Computed values

Task: estimate the PBE0-D3(BJ)/SMD//B3LYP-D4 result for aqueous-phase oxidation of the Si-Si bond of Si(OH)₃-Si(SiH₃)(GeH₃)₂ (SiGe cluster model) by HO₂⁻ (microsolvated by 3 additional H2O, c(etchant) = 1 mol/L, oxidation in multiple steps) (remark: this method missed its lab check).
Answer: G(reactant complex) − G(separated reactants) at 25 °C -23.5 kJ mol⁻¹, first transition-state free energy with respect to infinitely separated reactants (silicon–oxygen bond formation and hydrogen transfer, 25 °C) 22.0 kJ mol⁻¹, free energy of the adduct intermediate relative to the isolated reactants at 25 °C 0.0 kJ mol⁻¹, Gibbs free energy change from the separate reactants to transition state 2 (Si–O bond formation, Si–Si and O–O bond rupture, H transfer) at 25 °C 12.0 kJ mol⁻¹ and free energy of the product complex with respect to the isolated reactants at 25 °C -506.8 kJ mol⁻¹

Q: What does r²SCAN+rVV10//rev-vdW-DF2 give for the reaction MoH2Cp2* → MoHCp2* + H* on Mo(110) precovered with 4.6 NH per nm² (1.75 nm² cell) (remark: the same calculation in rev-vdW-DF2 missed its lab check on clean surfaces' barriers; an adsorbate's ring lies on the surface, and has nearly left its metal)?
A: The activation energy from the adsorbed reactant is 0.15 eV.

Task: estimate the PBEsol + defect scattering theory result for a hydrogen–vacancy defect pair (Hᵢ–V_Au) in Au (#225).
Answer: dilute-limit defect resistivity per at.% 3.13 μΩ cm per at.%

Q: What does RPBE//rev-vdW-DF2 give for the reaction AlCpI2* → AlI2* + (Cp)* on Al-terminated Ni2Al3(10-11) (remark: an adsorbate's ring lies on the surface, and has nearly left its metal)?
A: The activation energy from the adsorbed reactant is 0.66 eV.

Q: What does DD-PBE0 on HSE06 geometries give for Al on Si's site next to Mg on Si's site in 4H-SiC (P63mc) (4H polytype, charge -1, spin 1, on the hexagonal site of Si and the quasi-cubic site of Si, about Cs symmetry, nucleus: Mg with 4 C at 2.06 to 2.15 Å, part of the defect, 2.13 Å from the atom with the most spin) (remark: the isotropic part lacks core polarization)?
A: The ²⁵Mg Fermi contact term a_iso is 4.84 MHz and the anisotropic ²⁵Mg hyperfine coupling constant b (A∥ = a + 2b) is 1.66 MHz.

Task: estimate the HSE06 ΔSCF on r²SCAN geometries result for a Ga atom (neighbours O at 1.78, 1.80 and 1.81 Å; nearest metal Zn at 2.87 Å; 1.88 Å from the defect) at an O vacancy (charge +2; the missing O was bonded to 2 Ga and 1 Zn; nearest metals Ga at 1.9 Å, Zn at 2.2 Å, Zn at 3.3 Å, Zn at 3.5 Å and Zn at 3.5 Å) in amorphous GaZnO_x (Ga/Zn = 1/5) (remark: not checked against measurements; a learned potential made the glass; includes a lasting rearrangement of the glass; without the cell's charged background, about 0.2 eV higher per unit of positive charge).
Answer: core-electron binding energy shift ΔCEBE of Ga 2p from the Ga mean in the defect-free film 0.84 eV

Task: estimate the LAK on r²SCAN geometries result for an O atom (bonded to 1 In and 2 Ga; 3.40 Å from the defect) at an O vacancy (charge +2; the missing O was bonded to 1 In and 2 Ga; nearest metals Ga at 2.0 Å, Ga at 2.1 Å, In at 2.2 Å, Ga at 3.3 Å and Ga at 3.5 Å) in amorphous InGaO_x (In/Ga = 1/2) (remark: such values missed their lab check; a learned potential made the glass).
Answer: ¹⁷O quadrupolar coupling constant C_Q 5.32 MHz

Task: estimate the PBEsol on HSE06 geometries result for an indium–manganese defect pair (InGa–MnGa) in GaN (charge +2, spin 1, about C1 symmetry, nucleus: Mn with 4 N at 1.78 to 1.82 Å, part of the defect and with the most spin) (remark: transition-metal guests' couplings missed their lab check; the orbital term is left out, and may be large).
Answer: isotropic part of the manganese-55 hyperfine interaction -83.6 MHz and axial hyperfine constant b(⁵⁵Mn) (A∥ = A_iso + 2b) 2.33 MHz

Task: estimate the HSE06 ΔSCF on r²SCAN+rVV10 geometries result for a surface Hf atom (bonded to 5 O and N, and to O of the adsorbate; 1.2 Å below the adsorbate-free surface's top heavy atom) beside intact adsorbed CO2 on aminated (001) surface of monoclinic HfO₂ with 3.8 bridging NH₂ and 3.8 bridging OH groups per nm² (θ = 0.95 nm⁻²) (remark: its lab check passed, but had no case like this; the surface is metastable, as it has a lower form; at best metastable, as a reacted form is lower; less sure for a transition metal in a compound).
Answer: Hf 4f7/2 binding energy shift relative to the substrate peak 0.08 eV

Task: estimate the HSE06 on r²SCAN geometries result for a Ga atom (bonded to 4 O; 3.92 Å from the defect) at an O vacancy holding two H (charge 0; as two H on metals; the missing O was bonded to 2 Ga and 1 Zn; nearest metals Ga at 1.8 Å, Ga at 1.9 Å, Zn at 2.5 Å, Ga at 2.6 Å and Zn at 3.2 Å) in amorphous phase of In-Ga-Zn-O with 1:3:6 cation stoichiometry (remark: such values missed their lab check; a learned potential made the glass; the sign means little, as η is near 1).
Answer: NQCC C_Q for Ga-71 16.8 MHz

Task: estimate the r2SCAN meta-GGA result for Ru on the Si site at the (114)[11̄0] symmetric tilt grain boundary in C11b WSi₂ (one segregated atom for every 0.82 nm² of boundary) (remark: not checked against measurements; the fracture surfaces are metastable).
Answer: Rice-Wang change in cleavage work per impurity atom (negative when embrittling), impurity at its minimum-energy site on either cleaved surface 1.11 eV, change in work of separation per area, solute in the most favourable surface site on either side of the fracture 0.22 J/m^2 and solute segregation energy to the free surface of WSi₂, substitutional bulk reference, most favourable site on either fracture surface (negative favours segregation) -2.57 eV

Task: estimate the rev-vdW-DF2//r²SCAN+rVV10 result for the reaction Hf(acac)3* + F* → Hf vacancy + HfF(acac)3(g) at a top Hf atom (originally bonded to 6 F; already out on the surface, 6.3 Å from its lattice site) on fluorine-terminated m-HfO₂(1̄11) with a F surface density of 18.3 nm⁻² (1.31 nm² supercell with the surface rebuilt) (remark: not checked against measurements; crowded by its periodic images; the surface has many rebuilt forms, and lower ones may exist; the surface is metastable, as it has a lower form).
Answer: etch product desorption energy 3.35 eV

Task: estimate the HSE06 ΔSCF on r²SCAN+rVV10 geometries result for a surface O atom (bonded to H and Al, and to Ti of the adsorbate; donating an H bond to O; level with the adsorbate-free surface's top heavy atom; one of 2 alike) beside intact adsorbed TiCl4 on AlN(101̄0) with one OH adsorbed at each top-layer Al site and one H at each top-layer N site (θ = 1.08 nm⁻²) (remark: its lab check passed, but had no case like this; the surface is metastable, as it has a lower form).
Answer: O 1s binding energy (referenced to the vacuum level of the adsorbate-free surface, calibrated to one measured line) 536.91 eV

Task: estimate the r²SCAN+rVV10 result for a C atom (bonded to H, 2 C and Ru, and to Cu of the surface) of intact adsorbed Ru(EtCp)2 on pristine Cu(100) (θ = 0.99 nm⁻²) (remark: partly dissociated, with a bond stretched by over 18%).
Answer: bonded C–H distance 1.14 Å, internuclear distance of the carbon-carbon bond 1.45 Å, bonded C–Ru distance 2.53 Å, interatomic distance of the C-Cu bond (adsorbate to substrate) 2.07 Å and height relative to the topmost heavy atom of the surface before adsorption 2.0 Å

Task: estimate the r2SCAN meta-GGA result for a Ga atom (bonded to 4 O at 1.80 to 1.99 Å) in amorphous GaZnO_x (Ga/Zn = 2/1) (defect-free quenched configuration #8) (remark: such values missed their lab check; a learned potential made the glass).
Answer: NQCC C_Q for Ga-71 24.0 MHz and asymmetry ηQ of the quadrupole coupling tensor 0.79

Task: estimate the rev-vdW-DF2 result for SiF on Rh(100) (surface cell area 1.16 nm²) (remark: lies above a mixture of thinner and denser layers in rev-vdW-DF2).
Answer: adlayer formation energy per adsorbate at 2.6 nm⁻², from HF(g), SiH₄(g) and H₂(g) -3.87 eV